According to Meep, on PBEsol, BaHgSn (space group P63/mmc) (gap: HSE06, wavelength: 248, period: 100, width: 30, height: 150) has a wire-grid polarisation extinction ratio for 248 nm light of 21.8 dB and a transmission of the wire grid at 248 nm of 45 %.